Computed values

r²SCAN predicts that an O atom (bonded to 1 In and 3 Zn at 1.92 to 2.12 Å) in a-In–Ga–Zn–O with cation ratio In:Ga:Zn = 5:1:6 (defect-free, melt-quenched sample 4) (remark: such values missed their lab check; a learned potential made the glass) has an electric quadrupole coupling constant C_Q of the O-17 nucleus of -2.38 MHz and a quadrupolar asymmetry parameter ηQ of 0.20. rev-vdW-DF2 predicts that the band of the symmetric C-H stretch of CH3 bonded to Si (3 modes per cell) at the reacting site after the step O-H* + SiMe3(NMe2) → O-SiMe3* + HNMe2 on hydroxylated wurtzite ZnO(0001) slab carrying 5.6 bridging OH groups per square nanometer (1.1 nm² surface cell) (remark: the slab has an unscreened polarization field; the product may have lower forms) has an average length of the stretching bonds of 1.104 Å. transition-state theory on CCSD(T)//PBE0-D3(BJ) gives the gas-phase reaction Bi(OMe)3 + NH3 → Bi(NH2)(OMe)2 + MeOH (remark: not checked against measurements; the barrier from the reactants' complex may be much higher) a log10 of the rate per molecule in s⁻¹ at a co-reactant partial pressure of 100 Pa and 200 °C of -1.9, a log10 of the rate per molecule in s⁻¹ at a co-reactant partial pressure of 100 Pa and 300 °C of -1.2 and a log10 of the rate per molecule in s⁻¹ at a co-reactant partial pressure of 100 Pa and 400 °C of -0.6. binary-encounter-Bethe (BEB) theory on Hartree-Fock orbitals with an ωB97M-V threshold gives gaseous Co2(CO)8 (name: dicobalt octacarbonyl) (remark: not checked against measurements; its ionization threshold is unsure; Hartree-Fock's electronic state may differ from DFT's) a total ionization cross section at an incident electron energy of 50 eV of 20.0 Å², a total ionization cross section at an incident electron energy of 70 eV of 23.3 Å², a total ionization cross section at an incident electron energy of 100 eV of 24.8 Å², a total ionization cross section at an incident electron energy of 200 eV of 22.5 Å², a total ionization cross section at an incident electron energy of 500 eV of 14.8 Å² and a total ionization cross section at an incident electron energy of 1000 eV of 9.47 Å². r2SCAN+rVV10//rev-vdW-DF2 predicts that C–O bond scission in cyclo[CH(O)CHCHCHCH]* to give C5H5* and O* on Ru(10-15) (remark: not checked against measurements) has a reaction energy with each species adsorbed separately of -1.57 eV. LAK on r2SCAN geometries predicts that an O atom (bonded to 3 Ga; 3.39 Å from the defect) at an O vacancy holding one H (charge +1; as H on metal; the missing O was bonded to 3 Ga; nearest metals Ga at 1.7 Å, Ga at 1.9 Å, Ga at 2.5 Å, Ga at 3.1 Å and Ga at 3.5 Å) in Ga2O3 with an amorphous structure (remark: such values missed their lab check; a learned potential made the glass) has an electric quadrupole coupling constant C_Q of the O-17 nucleus of 5.42 MHz. r2SCAN+rVV10 predicts that wurtzite AlN co-doped with Zn (25% of cation sites) and Sn (25% of cation sites) (zero stress, one Al24Zn12Sn12N48 special quasirandom structure (SQS), single-domain) (remark: this method missed its lab check) has a piezoelectric charge coefficient (d33) of 6.0 pm/V, a piezoelectric charge coefficient (d31) of -2.7 pm/V, a piezoelectric charge coefficient (d15) of -4.8 pm/V and a d33,f with in-plane substrate clamping, along c of 4.27 pm/V. transition-state theory on ωB97M-V//r2SCAN+rVV10 predicts that the reaction O-H* + Ru(dmbd)(CO)3 → O-Ru(CO)3(dmbd·H)* (Ru(dmbd)(CO)3 = tricarbonyl(2,3-dimethylbutadiene)ruthenium) at a full inhibitor layer of bis(dimethylamino)dimethylsilane (bound by SiMe2(NMe2)2 + H* → SiC4H12N* + C2H7N; 2.1 per nm²) on amorphous SiO2 surface bearing 4.1 OH groups per nm² (in-plane cell area 1.45 nm², pressure of the gas 10 Pa) (remark: not checked against measurements; one patch of a glass that a learned potential made; the slab has a lower form; with estimated vibrations) has a log10 of the rate constant from the adsorbed state in s⁻¹ at 250 °C of -15.1. r²SCAN gives an O atom (bonded to 2 In and 2 Zn at 1.98 to 2.30 Å) in amorphous indium zinc oxide with an atomic In:Zn ratio of 5:1 (defect-free, melt-quenched sample 2) (remark: such values missed their lab check; a learned potential made the glass) an electric quadrupole coupling constant C_Q of the O-17 nucleus of -2.41 MHz and a quadrupolar asymmetry parameter ηQ of 0.81. r2SCAN on HSE06 geometries gives an oxygen–vacancy defect pair (O_C–V_Si) in 4H-silicon carbide (space group P63mc) (4H polytype, charge -1, spin 1/2, on the hexagonal site of C and the quasi-cubic site of Si, about C1 symmetry, nucleus: O with 3 Si at 1.83 Å, part of the defect, 3.52 Å from the atom with the most spin) (remark: in a test radical the isotropic part was over 25% off the all-electron value) an isotropic hyperfine parameter a for ¹⁷O of -0.43 MHz and a ¹⁷O dipolar hyperfine coupling T (A∥ = a_iso + 2T) of -0.50 MHz. LDA gives a parallel bilayer of PtS2 on HfS2 in AbC AbC stacking (sites lettered from the bottom, anions in capitals, strained to a common lattice) (remark: not checked against measurements) a vacuum-aligned VBM (upper-side vacuum) of -6.233 eV and an energy of the conduction band bottom with the top-side vacuum level set to zero of -5.638 eV. PBEsol gives wurtzite AlN co-doped with Mg (25% of cation sites) and Ta (12.5% of cation sites) ((0001) monodomain film, in-plane biaxial strain +3%, a single quasi-random Al30Mg12Ta6N48 configuration) (remark: not checked against measurements) a second-order elastic constant C11 of 260 GPa, a second-order elastic constant C12 of 108 GPa, a second-order elastic constant C13 of 116 GPa, a second-order elastic constant C33 of 101 GPa and a second-order elastic constant C44 of 105 GPa.